Calculated properties

With r²SCAN molecular dynamics, we obtain for the recoil ejection of F from the surface of amorphous HfO2 with 6.7 OH per nm², then modified (added HF: 0.8 per nm²) (kick along the outward normal to the F atom, which has 1 F-Hf bond to the surface and lies 0.48 Å below the highest atom, 1.19 nm² cell at 0 K, one trajectory after a recoil of 8.904 eV) (remark: the fragment may still share charge with the slab where its flight was stopped; a learned potential made the glass) a magnetisation integrated within the F's atomic spheres at t = 48.78 fs of 0.00 μB and a magnetisation integrated within the F's atomic spheres at t = 57.78 fs of 0.22 μB.